ωB97M-V/SMD//B3LYP-D4 gives the aqueous cleavage of the Si-H bond of Si(OH)-H on an edge of a ten-atom cage cut from silicon and capped with H, as on a (100) face (a cluster model of silicon) by water (helped by NH3) (3 additional explicit water molecules, 1 M etchant, associative mechanism) (remark: this method missed its lab check; the change with temperature is unreliable; rough, as its top isn't a saddle) a ΔG‡(80 °C, largest rise from reactants or any earlier minimum) of 86.0 kJ/mol and a log₁₀(k_TST/s⁻¹) per bond (80 °C, [etchant] = 1 M) of 0.1. ωB97M-V/SMD//B3LYP-D4 gives silicon–carbon bond scission by the HF2⁻ ion in water for SiC or SiCO modeled as the cluster SiF3-CH2Si(OH)3 (3 additional explicit water molecules, 1 M etchant, associative mechanism) (remark: this method missed its lab check; the change with temperature is unreliable) a ΔG‡(80 °C, largest rise from reactants or any earlier minimum) of 105.6 kJ/mol and a log₁₀(k_TST/s⁻¹) per bond (80 °C, [etchant] = 1 M) of -2.8. ωB97M-V/SMD//B3LYP-D4 gives the oxidative reaction of H2O2 with the Si–H bond of the silicon model cluster SiH(SiH3)2–H in aqueous medium (4 extra explicit H2O, [etchant] = 1 M, multistep oxidation pathway) (remark: this method missed its lab check; the change with temperature is unreliable) a ΔG‡(80 °C, largest rise from reactants or any earlier minimum) of 154.5 kJ/mol and a log₁₀(k_TST/s⁻¹) per bond (80 °C, [etchant] = 1 M) of -10.0. ωB97M-V/SMD//B3LYP-D4 gives cleavage of the Si–C bond in Si(OSiH3)2(OH)-CH3, a molecular model of low-k organosilicate glass, by aqueous HF + H3O⁺ (3 extra explicit H2O, [preassociated etchant] = 1 M, associative mechanism) (remark: this method missed its lab check; the change with temperature is unreliable) a ΔG‡(80 °C, largest rise from reactants or any earlier minimum) of 175.3 kJ/mol and a log10(k_Eyring/s⁻¹) per bond at 80 °C with 1 mol/L pre-associated etchant of -13.1. ωB97M-V/SMD//B3LYP-D4 predicts that the reaction of H3PO4(aq) with the low-k SiOCH model cluster Si(OH)F2-CH3 that cleaves the Si–C bond (3 additional explicit water molecules, 1 M etchant, associative mechanism) (remark: this method missed its lab check; the change with temperature is unreliable) has a ΔG‡(80 °C, largest rise from reactants or any earlier minimum) of 178.3 kJ/mol, a log₁₀(k_TST/s⁻¹) per bond (80 °C, [etchant] = 1 M) of -13.5, a ΔG‡(160 °C, largest rise from reactants or any earlier minimum) of 196.2 kJ/mol and a log₁₀(k_TST/s⁻¹) per bond (160 °C, [etchant] = 1 M) of -10.7. ωB97M-V/SMD//B3LYP-D4 gives aqueous Si-O scission with HF as the etching species (Si(OH)F2-OSiH3 cluster for SiO2) (2 additional explicit water molecules, 1 M etchant, associative mechanism) (remark: this method missed its lab check; the change with temperature is unreliable) a ΔG‡(80 °C, largest rise from reactants or any earlier minimum) of 45.3 kJ/mol and a log₁₀(k_TST/s⁻¹) per bond (80 °C, [etchant] = 1 M) of 6.2. ωB97M-V/SMD//B3LYP-D4 predicts that the Cd(OH)(H2O)2-SeH + H2O2 reaction in water (Cd–Se bond oxidation, cluster model of CdSe) (3 extra explicit H2O, [etchant] = 1 M, multistep oxidation pathway) (remark: this method missed its lab check; the change with temperature is unreliable; probably too high, as this functional overestimates saddles with a long O-O bond; the metal has fewer neighbors than in many solids, so may react far more easily than its film; the metal may hold too few waters; ωB97M-V's barriers on metals are below measured ones) has a ΔG‡(80 °C, largest rise from reactants or any earlier minimum) of 121.2 kJ/mol and a log₁₀(k_TST/s⁻¹) per bond (80 °C, [etchant] = 1 M) of -5.1. ωB97M-V/SMD//B3LYP-D4 predicts that the aqueous cleavage of the Sn-O bond of Sn(CH3)2(OH)-OSn(OH)2CH3 (a cluster model of a tin-oxo resist) by H2O2 (keeping its O-O bond) (3 further explicit waters, etchant at 1 mol/L, a path on which the metal first binds the new group) (remark: this method missed its lab check; the change with temperature is unreliable; rough, as its top isn't a saddle; the metal has fewer neighbors than in many solids, so may react far more easily than its film; the metal may hold too few waters; ωB97M-V's barriers on metals are below measured ones; forms with a further bridge, which can be much lower, were left out) has a ΔG‡(80 °C, largest rise from reactants or any earlier minimum) of 25.7 kJ/mol and a log₁₀(k_TST/s⁻¹) per bond (80 °C, [etchant] = 1 M) of 9.1. ωB97M-V/SMD//B3LYP-D4 predicts that H3O⁺-assisted hydrolysis of WO2(OH)–OWO2OH (a cluster mimicking WO3) at the W–O bond in water (hydrolysis in 1 M etchant with 3 extra explicit solvent waters) (remark: this method missed its lab check; the change with temperature is unreliable; the metal has fewer neighbors than in many solids, so may react far more easily than its film; the metal may hold too few waters; ωB97M-V's barriers on metals are below measured ones; forms with a further bridge, which can be much lower, were left out) has a ΔG‡(80 °C, largest rise from reactants or any earlier minimum) of 43.7 kJ/mol, a log₁₀(k_TST/s⁻¹) per bond (80 °C, [etchant] = 1 M) of 6.4, a ΔG‡(160 °C, largest rise from reactants or any earlier minimum) of 54.2 kJ/mol and a log₁₀(k_TST/s⁻¹) per bond (160 °C, [etchant] = 1 M) of 6.4. ωB97M-V/SMD//B3LYP-D4 gives hydrolysis of Si-O in Si(OH)F2-OH by water with H3PO4 assisting, in aqueous solution (3 additional explicit water molecules, 1 M etchant, associative mechanism) (remark: this method missed its lab check; the change with temperature is unreliable) a ΔG‡(80 °C, largest rise from reactants or any earlier minimum) of 52.1 kJ/mol, a log₁₀(k_TST/s⁻¹) per bond (80 °C, [etchant] = 1 M) of 5.2, a ΔG‡(160 °C, largest rise from reactants or any earlier minimum) of 69.9 kJ/mol and a log₁₀(k_TST/s⁻¹) per bond (160 °C, [etchant] = 1 M) of 4.5. ωB97M-V/SMD//B3LYP-D4 gives HF2⁻-induced splitting of ScF2(H2O)-OSc(OH)2(H2O) (Sc2O3 model cluster) at its Sc–O bond under aqueous conditions (explicit solvation by 3 further H2O, 1 mol dm⁻³ etchant, mechanism in which the metal first coordinates the new ligand) (remark: this method missed its lab check; the change with temperature is unreliable; the metal has fewer neighbors than in many solids, so may react far more easily than its film; the metal may hold too few waters; ωB97M-V's barriers on metals are below measured ones; forms with a further bridge, which can be much lower, were left out) a ΔG‡(80 °C, largest rise from reactants or any earlier minimum) of 39.5 kJ/mol and a log₁₀(k_TST/s⁻¹) per bond (80 °C, [etchant] = 1 M) of 7.0. ωB97M-V/SMD//B3LYP-D4 predicts that the aqueous cleavage of the Si-O bond of Si(OH)3-OSi(NH2)3 (a cluster model of silicon oxynitride) by acid hydrolysis with H3O⁺ (3 further explicit waters, etchant at 1 mol/L, associative path) (remark: this method missed its lab check; the change with temperature is unreliable) has a ΔG‡(80 °C, largest rise from reactants or any earlier minimum) of 91.8 kJ/mol, a log₁₀(k_TST/s⁻¹) per bond (80 °C, [etchant] = 1 M) of -0.7, a ΔG‡(160 °C, largest rise from reactants or any earlier minimum) of 96.1 kJ/mol and a log₁₀(k_TST/s⁻¹) per bond (160 °C, [etchant] = 1 M) of 1.4. ωB97M-V/SMD//B3LYP-D4 predicts that the aqueous cleavage of the Si-N bond of Si(OH)3-NHSiH3 (a cluster model of silicon nitride) by water (4 further explicit waters, in pure water, associative path) (remark: this method missed its lab check; the change with temperature is unreliable; ωB97M-V's Si-N barriers are far below those from measured etch rates) has a ΔG‡(80 °C, largest rise from reactants or any earlier minimum) of 99.9 kJ/mol, a log10(k_Eyring/s⁻¹) per bond at 80 °C in pure water of -1.9, a ΔG‡(160 °C, largest rise from reactants or any earlier minimum) of 117.5 kJ/mol and a log10(k_Eyring/s⁻¹) per bond at 160 °C in pure water of -1.2. ωB97M-V/SMD//B3LYP-D4 predicts that the aqueous SiH(OH)2-H + HF2⁻ reaction (Si-H bond broken) (3 additional explicit water molecules, 1 M etchant, associative mechanism) (remark: this method missed its lab check; the change with temperature is unreliable) has a ΔG‡(80 °C, largest rise from reactants or any earlier minimum) of 63.1 kJ/mol and a log₁₀(k_TST/s⁻¹) per bond (80 °C, [etchant] = 1 M) of 3.5. ωB97M-V/SMD//B3LYP-D4 gives the aqueous cleavage of the Si-C bond of Si(OH)3-C6H5 (a cluster model of a low-k film, as made or after a plasma) by water (microsolvated by 3 additional waters, in pure water, direct adduct-free channel) (remark: this method missed its lab check; the change with temperature is unreliable) a ΔG‡(80 °C, largest rise from reactants or any earlier minimum) of 176.1 kJ/mol, a log10(k_Eyring/s⁻¹) per bond at 80 °C in pure water of -13.2, a ΔG‡(160 °C, largest rise from reactants or any earlier minimum) of 191.3 kJ/mol and a log10(k_Eyring/s⁻¹) per bond at 160 °C in pure water of -10.1. ωB97M-V/SMD//B3LYP-D4 predicts that the B-O bond-breaking reaction in wet etching of borosilicate glass (modeled as a B(OH)2-OSi(OH)3 cluster) by aqueous OH⁻ (with 1 more explicit water and 1 M etchant, adduct-forming associative path) (remark: this method missed its lab check; the change with temperature is unreliable; with so few waters the barrier may be far off) has a ΔG‡(80 °C, largest rise from reactants or any earlier minimum) of 47.5 kJ/mol and a log₁₀(k_TST/s⁻¹) per bond (80 °C, [etchant] = 1 M) of 5.8. ωB97M-V/SMD//B3LYP-D4 predicts that the Ge(SiH3)3-SiH3 + HF2⁻ + NH4⁺ reaction (aqueous, Ge-Si cleavage, SiGe cluster model) (microsolvated by 3 additional H2O, c(preassociated etchant) = 1 mol/L, direct path without an adduct) (remark: this method missed its lab check; the change with temperature is unreliable; ωB97M-V's barriers for Ge and SiGe are far above those from measured etch rates) has a ΔG‡(80 °C, largest rise from reactants or any earlier minimum) of 192.5 kJ/mol and a log10(k_Eyring/s⁻¹) per bond at 80 °C with 1 mol/L pre-associated etchant of -15.6. ωB97M-V/SMD//B3LYP-D4 predicts that the Hf-O bond-breaking reaction in wet etching of Hf silicate by aqueous HCl (cluster model HfF3-OSi(OH)3) (extra explicit H2O: 3, etchant: 1 mol/L, preassociated, pathway: metal binds incoming ligand first) (remark: this method missed its lab check; the change with temperature is unreliable; the metal has fewer neighbors than in many solids, so may react far more easily than its film; the metal may hold too few waters; ωB97M-V's barriers on metals are below measured ones; forms with a further bridge, which can be much lower, were left out) has a ΔG‡(80 °C, largest rise from reactants or any earlier minimum) of 40.3 kJ/mol and a log10(k_Eyring/s⁻¹) per bond at 80 °C with 1 mol/L pre-associated etchant of 6.9. ωB97M-V/SMD//B3LYP-D4 gives aqueous Si–Si hydrolysis of the silicon model cluster SiH2(SiH3)–SiH3 (microsolvated by 2 additional waters, in pure water, direct adduct-free channel) (remark: this method missed its lab check; the change with temperature is unreliable) a ΔG‡(80 °C, largest rise from reactants or any earlier minimum) of 160.4 kJ/mol, a log10(k_Eyring/s⁻¹) per bond at 80 °C in pure water of -10.9, a ΔG‡(160 °C, largest rise from reactants or any earlier minimum) of 173.7 kJ/mol and a log10(k_Eyring/s⁻¹) per bond at 160 °C in pure water of -8.0. ωB97M-V/SMD//B3LYP-D4 gives aqueous Si-N scission with HF as the etching species (SiF3-N(CH3)2 cluster for SiCN) (3 additional explicit water molecules, 1 M etchant, associative mechanism) (remark: this method missed its lab check; the change with temperature is unreliable; rough, as its top isn't a saddle; ωB97M-V's Si-N barriers are far below those from measured etch rates) a ΔG‡(80 °C, largest rise from reactants or any earlier minimum) of 62.1 kJ/mol and a log₁₀(k_TST/s⁻¹) per bond (80 °C, [etchant] = 1 M) of 3.7. ωB97M-V/SMD//B3LYP-D4 gives neutral Ge–O bond hydrolysis in Ge(OGeH3)2(OH)–OGeH3 (GeO2 cluster model) in water (3 additional explicit water molecules, pure water, associative mechanism) (remark: this method missed its lab check; the change with temperature is unreliable) a ΔG‡(80 °C, largest rise from reactants or any earlier minimum) of 78.6 kJ/mol, a log10(k_Eyring/s⁻¹) per bond at 80 °C in pure water of 1.2, a ΔG‡(160 °C, largest rise from reactants or any earlier minimum) of 94.6 kJ/mol and a log10(k_Eyring/s⁻¹) per bond at 160 °C in pure water of 1.6. ωB97M-V/SMD//B3LYP-D4 gives the aqueous cleavage of the Si-O bond of Si(OH)2-O in the ring Si(OH)2O(SiH2O)4 (a cluster model of SiO2) by OH⁻ with N(CH3)4⁺ (3 extra explicit H2O, [preassociated etchant] = 1 M, associative mechanism) (remark: this method missed its lab check; the change with temperature is unreliable) a ΔG‡(80 °C, largest rise from reactants or any earlier minimum) of 66.6 kJ/mol and a log10(k_Eyring/s⁻¹) per bond at 80 °C with 1 mol/L pre-associated etchant of 3.0. ωB97M-V/SMD//B3LYP-D4 gives the aqueous cleavage of the Si-Si bond of SiH3-SiH3 (a cluster model of silicon) by F⁻ (4 further explicit waters, etchant at 1 mol/L, associative path) (remark: this method missed its lab check; the change with temperature is unreliable; rough, as its top isn't a saddle) a ΔG‡(80 °C, largest rise from reactants or any earlier minimum) of 90.0 kJ/mol and a log₁₀(k_TST/s⁻¹) per bond (80 °C, [etchant] = 1 M) of -0.4. ωB97M-V/SMD//B3LYP-D4 predicts that acid-promoted Hf-O bond hydrolysis of Hf(OSiH3)2(OH)-OSiH3 by H3O⁺ in aqueous solution (cluster model of Hf silicate) (hydrolysis in 1 M etchant with 3 extra explicit solvent waters) (remark: this method missed its lab check; the change with temperature is unreliable; the metal has fewer neighbors than in many solids, so may react far more easily than its film; the metal may hold too few waters; ωB97M-V's barriers on metals are below measured ones; forms with a further bridge, which can be much lower, were left out) has a ΔG‡(80 °C, largest rise from reactants or any earlier minimum) of 57.6 kJ/mol, a log₁₀(k_TST/s⁻¹) per bond (80 °C, [etchant] = 1 M) of 4.3, a ΔG‡(160 °C, largest rise from reactants or any earlier minimum) of 59.4 kJ/mol and a log₁₀(k_TST/s⁻¹) per bond (160 °C, [etchant] = 1 M) of 5.8.